Relaxed structures from a DFT study of interstitial Al at the C core of the basal 30° Shockley partial in SiC (P63mc)

They can include metastable forms and reference structures, such as a clean host or a free molecule. Learned potentials proposed many of the starting structures, and made any amorphous part.

The defect in the dipole's cell (AlC448Si448, charge -2, net moment 0.9 μB), relaxed in r2SCAN:
897
Lattice="19.1785 -20.1684 -0.681 18.2296 20.1684 0.7312 0 0 12.3107" pbc="T T T"
Si 20.824 -2.2 0.133
C 15.442 -0.334 0.08
Si 11.798 0.244 0.138
C 17.263 -17.957 0.19
Si 20.828 -17.333 0.193
C 20.883 -15.44 0.249
C 20.902 -5.355 0.242
Si 19.111 -4.731 0.229
C 19.061 -2.835 0.158
C 24.434 -2.801 0.186
Si 15.507 -2.222 0.189
Si 26.209 -2.138 0.197
C 15.55 -15.434 0.287
Si 19.111 -14.812 0.261
C 19.142 -12.913 0.295
C 24.5 -12.925 0.317
Si 15.587 -12.292 0.328
Si 20.926 -12.292 0.295
C 15.594 -10.407 0.325
C 20.933 -10.398 0.304
Si 17.371 -9.775 0.303
Si 22.715 -9.765 0.324
C 17.366 -7.882 0.284
C 22.708 -7.862 0.317
Si 15.587 -7.265 0.299
Si 20.921 -7.246 0.284
C 15.573 -5.382 0.269
Si 13.792 -4.761 0.31
Si 24.475 -4.697 0.278
C 13.768 -2.874 0.265
C 10.228 -0.492 0.346
C 13.807 -12.905 0.368
C 10.257 -10.393 0.427
C 26.288 -10.404 0.385
Si 12.037 -9.778 0.376
C 12.034 -7.899 0.355
Si 10.252 -7.287 0.414
Si 26.285 -7.213 0.392
C 10.249 -5.426 0.419
C 26.281 -5.301 0.358
Si 10.243 -2.255 0.45
Si 28.07 -9.771 0.451
C 28.067 -7.857 0.476
Si 8.482 -4.773 0.508
Si 29.894 -4.7 0.542
C 31.671 -5.352 0.595
C 8.481 -2.909 0.568
C 29.937 -2.803 0.602
C 3.208 -2.845 0.663
Si 4.989 -2.214 0.651
Si 31.751 -2.191 0.688
C 5.049 -0.324 0.733
Si 8.671 0.228 0.734
C 31.876 -0.298 0.835
Si 3.311 0.315 0.766
Si 35.413 0.324 0.835
Si 30.141 0.346 0.91
C 3.415 2.205 0.871
Si 7.044 2.785 0.946
C 8.823 2.128 1.013
C 30.199 2.242 1.026
Si 33.736 2.845 0.961
C 7.082 4.689 0.999
Si 5.3 5.336 0.966
Si 7.111 7.856 1.043
Si 28.481 2.972 1.143
Si 10.697 5.29 1.123
Si 32.018 5.372 1.072
C 10.692 7.212 1.124
C 28.489 4.827 1.165
Si 26.711 5.419 1.243
C 26.708 7.296 1.234
Si 12.471 7.853 1.207
Si 28.489 7.903 1.174
C 12.464 9.755 1.216
Si 24.926 10.401 1.228
C 24.927 12.28 1.223
Si 12.471 12.922 1.247
C 24.999 2.252 1.317
Si 12.534 2.789 1.339
C 12.506 4.692 1.251
C 23.182 4.753 1.323
Si 16.079 5.35 1.328
Si 21.405 5.372 1.343
C 16.054 7.247 1.284
C 21.384 7.264 1.31
Si 17.828 7.876 1.305
Si 23.154 7.897 1.286
C 17.818 9.765 1.292
C 23.149 9.776 1.266
Si 14.248 10.389 1.261
Si 19.596 10.4 1.292
C 14.252 12.29 1.281
C 19.601 12.291 1.299
Si 17.826 12.916 1.307
Si 23.157 12.912 1.269
C 17.848 14.803 1.338
C 23.17 14.791 1.3
Si 16.078 15.438 1.337
Si 21.407 15.434 1.336
Si 25.077 0.353 1.438
C 14.362 2.191 1.415
C 19.713 2.216 1.428
Si 17.924 2.837 1.427
Si 23.225 2.865 1.373
C 17.869 4.727 1.359
C 16.125 17.332 1.398
Si 17.915 17.966 1.415
C 23.346 -0.298 1.527
Si 19.816 0.32 1.537
C 17.99 19.859 1.493
C 18.073 -0.322 1.578
Si 14.505 0.292 1.589
C 19.923 -17.958 1.718
Si 18.161 -17.329 1.737
C 16.407 -2.849 1.731
C 21.735 -2.823 1.695
Si 18.159 -2.21 1.686
Si 23.505 -2.182 1.69
C 12.797 -0.361 1.658
C 18.212 -15.438 1.794
Si 16.445 -14.808 1.826
Si 21.788 -14.815 1.799
C 21.817 -12.914 1.833
Si 18.253 -12.293 1.839
C 18.261 -10.403 1.841
Si 20.04 -9.77 1.84
C 14.704 -7.893 1.846
C 20.034 -7.873 1.825
Si 18.251 -7.256 1.816
C 18.232 -5.367 1.78
C 23.584 -5.336 1.819
Si 16.448 -4.741 1.791
Si 21.786 -4.719 1.775
C 27.206 -2.722 1.816
Si 12.85 -2.242 1.795
C 16.472 -12.914 1.859
Si 12.926 -12.278 1.917
Si 23.606 -12.297 1.854
C 12.929 -10.401 1.907
C 23.61 -10.397 1.87
Si 14.707 -9.778 1.868
Si 25.394 -9.763 1.914
C 25.389 -7.849 1.92
Si 12.924 -7.28 1.881
Si 23.599 -7.232 1.861
C 12.919 -5.41 1.862
Si 11.14 -4.789 1.936
Si 27.191 -4.655 1.903
C 11.134 -2.943 1.936
Si 9.364 -9.776 1.975
C 9.36 -7.904 1.959
Si 7.588 -7.273 2.023
Si 28.965 -7.225 2.033
C 7.592 -5.404 2.048
C 28.975 -5.319 2.05
Si 5.833 -4.746 2.106
Si 7.631 -2.23 2.131
Si 29.051 -2.159 2.143
Si 32.579 -4.723 2.158
C 5.85 -2.862 2.167
C 32.627 -2.827 2.226
Si 2.34 -2.205 2.214
C 7.671 -0.352 2.233
Si 34.427 -2.2 2.264
C 2.408 -0.313 2.289
Si 0.658 0.321 2.312
Si 5.962 0.294 2.286
Si 27.635 0.551 2.348
C 34.513 -0.307 2.363
Si 32.758 0.331 2.401
C 6.098 2.185 2.447
Si 4.332 2.825 2.43
C 29.272 -0.294 2.454
C 32.84 2.219 2.495
C 4.386 4.719 2.488
Si 9.783 2.712 2.612
Si 31.091 2.861 2.567
C 9.793 4.647 2.627
C 31.123 4.75 2.616
Si 8.001 5.303 2.56
C 8.008 7.221 2.587
C 27.618 2.369 2.706
Si 29.371 5.416 2.696
C 29.377 7.294 2.706
Si 9.792 7.845 2.653
C 9.787 9.754 2.679
Si 11.568 10.391 2.745
Si 25.852 2.918 2.827
C 25.826 4.791 2.8
Si 13.394 5.329 2.797
Si 24.055 5.396 2.846
C 13.376 7.233 2.76
C 24.043 7.281 2.822
Si 15.154 7.865 2.811
Si 20.494 7.884 2.847
Si 25.818 7.902 2.779
C 15.144 9.759 2.806
C 20.485 9.77 2.83
C 25.814 9.775 2.759
Si 16.925 10.394 2.829
Si 22.262 10.404 2.81
C 11.568 12.299 2.771
C 16.93 12.29 2.841
C 22.265 12.29 2.811
Si 15.151 12.915 2.83
Si 20.494 12.916 2.839
C 11.631 2.155 2.861
C 22.359 2.23 2.931
Si 15.242 2.821 2.946
C 15.194 4.714 2.867
C 20.529 4.736 2.895
Si 18.747 5.361 2.891
C 18.722 7.255 2.851
C 15.175 14.806 2.861
C 20.512 14.8 2.869
Si 18.745 15.437 2.886
C 18.786 17.329 2.943
C 26.055 -0.248 2.992
Si 22.451 0.335 3.048
C 17.046 2.206 2.976
Si 20.581 2.848 2.953
C 15.428 -0.334 3.143
C 20.708 -0.312 3.095
Si 11.779 0.246 3.114
Si 17.163 0.31 3.097
C 19.06 -2.836 3.239
Si 20.821 -2.2 3.214
C 17.264 -17.956 3.267
Si 20.827 -17.332 3.27
C 20.883 -15.44 3.327
Si 19.111 -14.812 3.339
C 15.572 -5.381 3.345
C 20.901 -5.355 3.321
Si 19.11 -4.731 3.307
C 13.764 -2.875 3.328
C 24.45 -2.788 3.262
Si 15.503 -2.221 3.257
Si 26.238 -2.118 3.281
C 15.551 -15.434 3.364
C 13.808 -12.905 3.446
C 19.141 -12.913 3.373
C 24.5 -12.924 3.395
Si 15.587 -12.292 3.406
Si 20.926 -12.292 3.373
C 15.595 -10.407 3.402
C 20.933 -10.398 3.382
Si 17.371 -9.775 3.381
Si 22.715 -9.766 3.402
C 12.034 -7.899 3.431
C 17.366 -7.882 3.361
C 22.707 -7.863 3.396
Si 15.587 -7.265 3.374
Si 20.921 -7.247 3.362
C 26.283 -5.301 3.434
Si 13.791 -4.761 3.375
Si 24.481 -4.691 3.356
C 10.256 -10.392 3.506
C 26.288 -10.404 3.462
Si 12.037 -9.778 3.452
Si 28.07 -9.771 3.528
Si 10.25 -7.291 3.483
Si 26.286 -7.213 3.468
C 10.246 -5.432 3.482
Si 10.242 -2.255 3.454
C 10.23 -0.482 3.47
C 28.067 -7.857 3.553
Si 8.48 -4.776 3.577
Si 29.893 -4.701 3.625
C 8.48 -2.909 3.635
C 31.67 -5.352 3.674
C 3.204 -2.846 3.738
C 29.933 -2.805 3.692
Si 4.982 -2.215 3.719
Si 31.746 -2.186 3.773
C 5.04 -0.324 3.805
Si 8.653 0.232 3.775
Si 3.305 0.315 3.841
C 31.856 -0.295 3.932
Si 35.416 0.324 3.913
C 3.414 2.205 3.948
Si 30.101 0.354 4.005
Si 7.037 2.788 4.017
Si 33.736 2.846 4.038
Si 5.298 5.337 4.043
C 8.817 2.132 4.083
C 30.202 2.24 4.11
C 7.08 4.691 4.075
Si 32.019 5.372 4.149
Si 7.111 7.857 4.119
Si 28.475 2.928 4.23
C 28.485 4.803 4.246
Si 10.694 5.292 4.194
C 10.69 7.212 4.202
C 12.502 4.691 4.326
Si 26.713 5.414 4.321
C 26.709 7.293 4.312
Si 12.471 7.85 4.283
Si 28.488 7.905 4.253
C 12.464 9.753 4.293
C 23.148 9.775 4.344
Si 14.247 10.389 4.338
Si 24.926 10.4 4.305
C 24.926 12.278 4.299
Si 12.471 12.922 4.325
Si 23.156 12.911 4.345
C 24.998 2.261 4.391
Si 12.53 2.794 4.391
Si 23.226 2.866 4.448
C 17.866 4.725 4.437
C 23.182 4.754 4.401
Si 16.076 5.346 4.405
Si 21.405 5.373 4.421
C 16.053 7.244 4.362
C 21.384 7.264 4.388
Si 17.827 7.875 4.382
Si 23.154 7.897 4.363
C 17.817 9.764 4.37
Si 19.596 10.399 4.37
C 14.251 12.29 4.358
C 19.601 12.291 4.377
Si 17.826 12.915 4.385
C 17.849 14.803 4.416
C 23.168 14.79 4.374
Si 16.078 15.438 4.415
Si 21.405 15.433 4.412
Si 25.115 0.37 4.499
C 14.354 2.19 4.49
C 19.709 2.215 4.507
Si 17.919 2.835 4.504
C 16.126 17.332 4.475
Si 17.916 17.966 4.493
C 23.366 -0.289 4.589
Si 14.508 0.293 4.649
Si 19.806 0.32 4.617
C 17.992 19.859 4.571
C 12.803 -0.372 4.682
C 18.057 -0.322 4.659
C 19.924 -17.959 4.796
Si 18.161 -17.329 4.816
C 16.401 -2.847 4.806
C 21.739 -2.821 4.771
Si 12.859 -2.249 4.846
Si 18.155 -2.21 4.763
Si 23.509 -2.174 4.763
C 18.212 -15.439 4.872
Si 16.445 -14.808 4.904
Si 21.788 -14.815 4.876
C 16.472 -12.913 4.938
C 21.818 -12.914 4.91
Si 18.253 -12.293 4.917
Si 23.606 -12.297 4.932
C 18.261 -10.402 4.919
C 23.611 -10.397 4.948
Si 14.708 -9.778 4.945
Si 20.04 -9.77 4.918
C 14.705 -7.893 4.923
C 20.033 -7.873 4.903
Si 18.25 -7.255 4.894
Si 23.6 -7.232 4.937
C 12.923 -5.415 4.935
C 18.229 -5.367 4.858
C 23.585 -5.336 4.894
Si 16.444 -4.741 4.867
Si 21.788 -4.718 4.852
C 11.148 -2.979 4.946
C 27.197 -2.733 4.897
Si 12.926 -12.277 4.994
C 12.929 -10.398 4.986
Si 25.394 -9.763 4.992
C 9.363 -7.895 5.04
C 25.389 -7.848 4.997
Si 12.927 -7.285 4.955
Si 11.146 -4.821 4.987
Si 27.189 -4.659 4.982
Si 9.365 -9.772 5.054
Si 7.586 -7.277 5.097
Si 28.964 -7.227 5.111
C 7.586 -5.409 5.118
C 28.972 -5.323 5.129
Si 5.826 -4.75 5.179
Si 32.581 -4.724 5.235
C 5.836 -2.866 5.237
Si 7.599 -2.237 5.179
Si 29.022 -2.147 5.222
C 32.632 -2.83 5.302
Si 2.344 -2.206 5.293
Si 34.429 -2.2 5.341
C 7.645 -0.354 5.285
C 2.413 -0.313 5.371
C 34.521 -0.307 5.438
Si 0.66 0.321 5.393
Si 5.941 0.297 5.354
C 29.159 -0.263 5.515
Si 32.77 0.333 5.469
C 6.098 2.186 5.523
Si 4.33 2.827 5.507
C 32.844 2.22 5.573
Si 31.095 2.864 5.641
C 4.386 4.72 5.566
Si 7.997 5.306 5.635
Si 9.764 2.733 5.673
C 9.789 4.652 5.703
C 31.125 4.752 5.693
C 8.007 7.222 5.665
Si 9.792 7.844 5.731
C 27.589 2.373 5.78
Si 29.373 5.419 5.765
C 13.375 7.228 5.838
C 29.378 7.296 5.781
C 9.787 9.754 5.757
C 25.815 9.778 5.837
Si 11.568 10.39 5.822
C 11.568 12.298 5.849
C 11.611 2.164 5.924
Si 25.838 2.929 5.901
C 15.19 4.709 5.946
C 25.821 4.798 5.88
Si 13.391 5.322 5.874
Si 24.052 5.4 5.924
C 18.722 7.254 5.928
C 24.042 7.284 5.9
Si 15.152 7.863 5.888
Si 20.494 7.884 5.924
Si 25.819 7.904 5.856
C 15.143 9.757 5.884
C 20.486 9.77 5.908
Si 16.924 10.393 5.906
Si 22.262 10.404 5.888
C 16.93 12.289 5.919
C 22.266 12.29 5.889
Si 15.151 12.914 5.907
Si 20.494 12.916 5.917
C 15.176 14.805 5.938
C 20.513 14.801 5.948
C 25.948 -0.286 6.047
Si 11.745 0.297 6.012
C 22.362 2.23 6.009
Si 15.235 2.817 6.022
Si 20.581 2.847 6.03
C 20.529 4.736 5.972
Si 18.747 5.36 5.967
Si 18.746 15.437 5.965
C 18.788 17.329 6.023
Si 22.462 0.335 6.116
Si 27.59 0.555 6.143
C 17.038 2.204 6.054
C 15.396 -0.335 6.229
C 20.713 -0.312 6.168
Si 17.146 0.309 6.18
C 17.263 -17.957 6.346
Si 20.829 -17.333 6.349
C 19.059 -2.836 6.315
C 24.434 -2.801 6.341
Si 15.505 -2.222 6.332
Si 20.823 -2.2 6.29
C 15.55 -15.434 6.443
C 20.884 -15.441 6.405
Si 19.111 -14.812 6.417
C 17.364 -7.881 6.439
Si 20.921 -7.246 6.44
C 15.568 -5.379 6.423
C 20.901 -5.355 6.398
Si 19.109 -4.731 6.384
Si 24.475 -4.698 6.434
C 13.757 -2.872 6.397
Si 10.169 -2.396 6.363
Si 26.21 -2.138 6.353
C 10.167 -0.537 6.367
C 13.807 -12.904 6.524
C 19.142 -12.914 6.451
C 24.501 -12.926 6.473
Si 15.587 -12.291 6.484
Si 20.926 -12.293 6.451
C 15.593 -10.404 6.481
C 20.933 -10.398 6.46
C 26.288 -10.404 6.541
Si 12.037 -9.774 6.531
Si 17.371 -9.775 6.459
Si 22.715 -9.765 6.48
C 12.033 -7.891 6.51
C 22.708 -7.862 6.473
Si 15.585 -7.264 6.452
Si 26.285 -7.214 6.547
C 26.281 -5.301 6.514
Si 13.787 -4.766 6.451
C 10.257 -10.391 6.584
Si 28.07 -9.771 6.606
C 28.066 -7.857 6.631
Si 10.252 -7.28 6.566
C 10.248 -5.403 6.565
Si 8.46 -4.797 6.65
Si 29.894 -4.7 6.697
C 8.445 -2.93 6.69
C 31.671 -5.352 6.751
C 3.212 -2.845 6.819
C 29.937 -2.803 6.757
Si 4.993 -2.216 6.802
Si 31.751 -2.191 6.843
Si 8.579 0.246 6.812
C 5.059 -0.325 6.892
Si 3.314 0.314 6.924
C 31.876 -0.298 6.991
Si 35.413 0.324 6.992
C 3.417 2.204 7.027
Si 30.141 0.346 7.065
Si 7.036 2.788 7.097
Si 33.736 2.845 7.117
Si 5.299 5.336 7.121
C 8.829 2.119 7.153
C 30.199 2.242 7.181
C 7.084 4.688 7.153
Si 32.018 5.372 7.227
Si 7.111 7.856 7.198
Si 28.481 2.972 7.298
C 28.489 4.827 7.32
Si 10.693 5.288 7.274
C 10.69 7.208 7.28
Si 28.489 7.904 7.33
C 12.498 4.676 7.405
Si 26.711 5.42 7.398
C 16.053 7.244 7.438
C 26.709 7.298 7.389
Si 12.471 7.85 7.36
Si 23.155 7.897 7.441
C 12.464 9.752 7.37
C 17.817 9.764 7.447
C 23.149 9.776 7.422
Si 14.247 10.388 7.416
Si 19.596 10.399 7.448
Si 24.927 10.401 7.384
C 14.251 12.289 7.436
C 24.928 12.281 7.379
Si 12.471 12.922 7.402
Si 23.157 12.911 7.425
C 24.999 2.252 7.472
Si 12.527 2.775 7.493
Si 23.226 2.865 7.528
C 17.866 4.724 7.513
C 23.183 4.753 7.479
Si 16.076 5.346 7.481
Si 21.405 5.373 7.499
C 21.385 7.264 7.466
Si 17.827 7.875 7.459
C 19.601 12.291 7.455
Si 17.826 12.915 7.463
C 17.849 14.803 7.494
C 23.171 14.792 7.455
Si 16.078 15.438 7.493
Si 21.407 15.434 7.491
Si 25.077 0.353 7.593
C 14.344 2.18 7.571
C 19.708 2.215 7.583
Si 17.918 2.835 7.58
C 16.126 17.332 7.554
Si 17.916 17.966 7.572
C 18.058 -0.323 7.73
C 23.347 -0.298 7.682
Si 14.471 0.29 7.742
Si 19.808 0.319 7.69
C 17.991 19.859 7.651
Si 18.153 -2.211 7.84
Si 23.505 -2.182 7.845
C 19.925 -17.959 7.874
Si 18.162 -17.329 7.893
C 18.213 -15.439 7.95
C 18.228 -5.366 7.935
Si 16.442 -4.742 7.946
Si 21.786 -4.72 7.931
C 16.395 -2.847 7.885
C 21.735 -2.824 7.85
C 12.722 -0.365 7.86
Si 16.446 -14.808 7.981
Si 21.789 -14.817 7.954
C 16.472 -12.913 8.015
C 21.819 -12.915 7.988
Si 18.253 -12.293 7.994
Si 23.607 -12.298 8.01
C 18.261 -10.402 7.997
C 23.611 -10.397 8.026
Si 14.704 -9.774 8.023
Si 20.04 -9.77 7.995
C 14.698 -7.883 8.001
C 20.032 -7.873 7.98
Si 12.917 -7.269 8.037
Si 18.249 -7.255 7.972
Si 23.599 -7.232 8.017
C 12.904 -5.382 8.019
C 23.584 -5.336 7.975
C 27.206 -2.722 7.972
Si 12.922 -2.3 7.954
Al 10.841 -0.883 8.002
Si 12.926 -12.276 8.073
C 12.928 -10.397 8.063
Si 9.366 -9.77 8.131
Si 25.394 -9.763 8.07
C 9.364 -7.891 8.117
C 25.389 -7.849 8.075
Si 11.122 -4.774 8.089
Si 27.191 -4.656 8.059
C 11.099 -2.872 8.067
Si 7.587 -7.274 8.181
Si 28.965 -7.226 8.188
C 7.593 -5.401 8.207
C 28.975 -5.32 8.205
Si 5.83 -4.748 8.263
Si 32.579 -4.723 8.314
C 5.861 -2.861 8.322
Si 7.636 -2.239 8.286
Si 29.051 -2.159 8.298
C 32.627 -2.827 8.381
Si 2.345 -2.205 8.371
Si 34.426 -2.2 8.42
C 7.714 -0.354 8.388
C 2.413 -0.313 8.447
Si 5.974 0.29 8.446
C 34.512 -0.307 8.519
Si 0.661 0.321 8.469
Si 27.636 0.551 8.503
C 29.272 -0.294 8.609
Si 32.757 0.331 8.556
C 6.108 2.18 8.604
Si 4.335 2.822 8.586
C 4.389 4.716 8.644
C 32.84 2.219 8.651
Si 31.091 2.861 8.722
Si 7.999 5.303 8.716
C 8.008 7.219 8.742
Si 9.778 2.722 8.78
C 9.794 4.644 8.783
C 31.123 4.75 8.772
Si 9.792 7.845 8.809
C 9.787 9.753 8.834
C 27.618 2.369 8.862
Si 29.371 5.417 8.852
C 13.375 7.23 8.913
C 29.378 7.295 8.861
Si 25.819 7.905 8.934
C 25.816 9.779 8.915
Si 11.568 10.39 8.9
C 11.568 12.299 8.926
Si 25.853 2.918 8.982
C 15.191 4.711 9.02
C 20.528 4.736 9.049
C 25.827 4.791 8.955
Si 13.393 5.326 8.95
Si 18.746 5.36 9.044
Si 24.055 5.397 9.002
C 18.722 7.255 9.005
C 24.044 7.282 8.978
Si 15.153 7.864 8.964
Si 20.494 7.885 9.002
C 15.143 9.758 8.961
C 20.486 9.77 8.985
Si 16.924 10.394 8.984
Si 22.262 10.404 8.966
C 16.93 12.29 8.997
C 22.266 12.291 8.967
Si 15.151 12.915 8.985
Si 20.494 12.917 8.994
C 15.175 14.806 9.016
C 20.514 14.801 9.025
Si 18.747 15.437 9.042
C 26.055 -0.248 9.147
C 11.645 2.18 9.062
C 17.04 2.204 9.13
C 22.359 2.23 9.085
Si 15.238 2.82 9.104
Si 20.58 2.847 9.107
C 18.789 17.329 9.099
C 20.706 -0.313 9.246
Si 17.151 0.309 9.248
Si 22.45 0.335 9.201
C 15.401 -0.334 9.298
C 17.264 -17.957 9.422
Si 20.83 -17.334 9.426
C 19.057 -2.836 9.392
C 24.45 -2.788 9.417
Si 15.505 -2.222 9.422
Si 20.82 -2.2 9.367
Si 26.238 -2.118 9.436
C 15.551 -15.434 9.519
C 20.884 -15.441 9.483
Si 19.112 -14.812 9.494
C 19.142 -12.914 9.528
Si 20.926 -12.293 9.528
C 20.933 -10.399 9.537
Si 17.371 -9.775 9.536
C 17.365 -7.881 9.516
Si 15.585 -7.265 9.532
Si 20.92 -7.247 9.517
C 15.568 -5.381 9.501
C 20.9 -5.355 9.476
Si 13.788 -4.769 9.548
Si 19.109 -4.731 9.462
Si 24.481 -4.691 9.511
C 13.758 -2.879 9.507
C 13.808 -12.904 9.601
C 24.501 -12.926 9.55
Si 15.587 -12.291 9.561
C 15.593 -10.404 9.557
C 26.288 -10.405 9.618
Si 12.037 -9.773 9.608
Si 22.715 -9.766 9.558
C 12.034 -7.89 9.588
C 22.707 -7.863 9.551
Si 10.254 -7.277 9.643
Si 26.286 -7.213 9.624
C 10.253 -5.399 9.648
C 26.284 -5.301 9.59
Si 11.904 0.374 9.576
C 10.257 -10.389 9.661
Si 28.071 -9.771 9.683
C 28.067 -7.857 9.708
Si 8.474 -4.782 9.745
C 10.278 -0.481 9.695
C 31.67 -5.352 9.829
Si 29.892 -4.701 9.78
C 8.469 -2.906 9.812
C 29.933 -2.805 9.847
Si 10.211 -2.325 9.825
C 3.214 -2.845 9.895
Si 4.995 -2.215 9.884
Si 31.745 -2.186 9.928
C 5.059 -0.325 9.965
Si 8.639 0.246 9.992
Si 3.316 0.314 9.998
C 31.855 -0.295 10.088
Si 35.415 0.324 10.068
C 3.418 2.203 10.104
Si 30.101 0.354 10.16
C 8.827 2.126 10.247
Si 7.039 2.787 10.181
Si 33.736 2.846 10.193
C 7.084 4.688 10.232
Si 5.3 5.335 10.2
C 30.202 2.24 10.265
Si 32.019 5.372 10.304
Si 7.112 7.855 10.276
Si 28.475 2.928 10.385
C 28.484 4.803 10.401
Si 10.694 5.293 10.359
C 10.69 7.212 10.357
Si 12.472 7.85 10.438
Si 28.489 7.906 10.408
C 12.464 9.753 10.448
C 24.998 2.261 10.546
C 12.509 4.711 10.491
Si 26.713 5.414 10.476
C 16.053 7.245 10.515
C 21.384 7.265 10.543
C 26.71 7.295 10.467
Si 17.828 7.875 10.537
Si 23.154 7.897 10.518
C 17.818 9.764 10.525
C 23.149 9.776 10.499
Si 14.248 10.389 10.494
Si 19.596 10.399 10.525
Si 24.927 10.402 10.462
C 14.251 12.29 10.514
C 19.601 12.291 10.532
C 24.928 12.282 10.457
Si 12.471 12.922 10.48
Si 17.826 12.916 10.541
Si 23.157 12.912 10.503
C 23.171 14.793 10.533
Si 12.547 2.832 10.605
Si 23.226 2.866 10.602
C 17.867 4.725 10.59
C 23.182 4.754 10.555
Si 16.077 5.347 10.559
Si 21.405 5.373 10.575
C 17.849 14.803 10.571
Si 16.078 15.438 10.57
Si 21.407 15.434 10.569
C 16.126 17.332 10.63
Si 17.916 17.966 10.648
C 23.365 -0.289 10.742
Si 25.115 0.37 10.654
C 14.364 2.196 10.654
C 19.71 2.215 10.66
Si 17.92 2.835 10.659
C 17.992 19.859 10.726
C 18.059 -0.322 10.806
Si 14.539 0.299 10.85
Si 19.807 0.32 10.767
C 21.738 -2.821 10.925
Si 18.155 -2.21 10.918
Si 23.509 -2.174 10.917
C 19.924 -17.959 10.951
Si 18.161 -17.33 10.97
C 18.212 -15.439 11.027
Si 21.789 -14.816 11.032
Si 18.25 -7.256 11.05
C 18.23 -5.367 11.013
C 23.585 -5.336 11.049
Si 16.445 -4.742 11.026
Si 21.787 -4.718 11.007
C 16.401 -2.848 10.964
C 12.841 -0.358 10.978
Si 16.445 -14.808 11.059
C 16.472 -12.913 11.092
C 21.818 -12.914 11.066
Si 12.926 -12.277 11.149
Si 18.253 -12.293 11.072
Si 23.607 -12.298 11.087
C 12.929 -10.398 11.14
C 18.261 -10.403 11.074
C 23.611 -10.397 11.103
Si 14.707 -9.778 11.101
Si 20.04 -9.77 11.073
Si 25.395 -9.763 11.147
C 14.705 -7.893 11.08
C 20.033 -7.873 11.058
Si 12.926 -7.284 11.118
Si 23.6 -7.232 11.092
C 12.922 -5.414 11.102
Si 27.189 -4.659 11.137
C 27.197 -2.733 11.053
Si 12.867 -2.249 11.057
Si 9.366 -9.77 11.208
C 9.364 -7.892 11.192
C 25.389 -7.848 11.152
Si 11.147 -4.81 11.19
C 11.157 -2.964 11.223
Si 7.588 -7.272 11.258
Si 28.964 -7.227 11.266
C 7.592 -5.402 11.285
C 28.972 -5.323 11.284
Si 5.831 -4.746 11.342
Si 32.581 -4.724 11.39
C 5.849 -2.862 11.403
Si 2.345 -2.205 11.448
Si 7.62 -2.229 11.39
Si 29.022 -2.147 11.377
C 32.632 -2.83 11.457
Si 34.429 -2.2 11.496
C 7.674 -0.352 11.478
C 2.413 -0.313 11.523
Si 0.66 0.321 11.546
Si 5.961 0.295 11.526
C 34.52 -0.307 11.593
Si 32.77 0.333 11.624
C 29.158 -0.263 11.67
C 6.101 2.185 11.682
C 32.844 2.22 11.728
Si 4.333 2.825 11.665
C 4.387 4.719 11.722
Si 31.095 2.864 11.796
C 31.125 4.752 11.848
Si 8.002 5.302 11.796
C 8.008 7.22 11.82
C 27.589 2.372 11.935
Si 9.79 2.712 11.861
C 9.795 4.645 11.861
Si 29.373 5.419 11.92
C 29.378 7.296 11.935
Si 9.792 7.845 11.888
C 9.787 9.754 11.912
C 25.821 4.798 12.034
Si 13.398 5.338 12.039
C 13.378 7.238 11.995
Si 15.155 7.867 12.044
Si 25.819 7.904 12.011
C 15.145 9.76 12.039
C 25.816 9.778 11.992
Si 11.568 10.391 11.978
Si 22.262 10.404 12.043
C 11.568 12.299 12.004
C 22.266 12.291 12.044
C 11.638 2.155 12.108
Si 25.838 2.929 12.056
C 15.196 4.717 12.102
C 20.529 4.736 12.126
Si 18.747 5.36 12.122
Si 24.052 5.4 12.079
C 18.722 7.255 12.083
C 24.042 7.284 12.055
Si 20.494 7.885 12.08
C 20.486 9.77 12.063
Si 16.925 10.395 12.061
C 16.93 12.29 12.074
Si 15.151 12.915 12.062
Si 20.494 12.917 12.072
C 15.176 14.805 12.093
C 20.513 14.801 12.103
Si 18.746 15.437 12.12
C 25.948 -0.286 12.202
C 17.049 2.207 12.21
C 22.363 2.23 12.163
Si 15.248 2.826 12.188
Si 20.582 2.847 12.185
C 18.789 17.33 12.176
C 20.714 -0.312 12.321
Si 17.171 0.311 12.337
Si 22.462 0.336 12.27
Si 27.59 0.555 12.298
